First-principles data

1. NiRu4Si5 (100) surface [C2/m, #12], slab thickness = 11.7 Å: DFT (LDA) density of states within about 0.2 eV of the Fermi level 0.374 states/eV per atom
2. Au2Co3Ta2 (0001) surface [R-3m, #166], slab thickness = 6.6 Å: DFT-r2SCAN density of states within about 0.2 eV of the Fermi level 0.524 states/eV per atom, spin polarisation near the Fermi level -26.34 %, largest spin moment on one atom 1.840 μB
3. SnZrScC [P-6m2, #187]: DFT-r2SCAN density of states within about 0.2 eV of the Fermi level 0.329 states/eV per atom
4. La2Ca4As3O2 (101) surface [I4/mmm, #139], slab thickness = 13.3 Å: DFT (LDA) density of states within about 0.2 eV of the Fermi level 0.354 states/eV per atom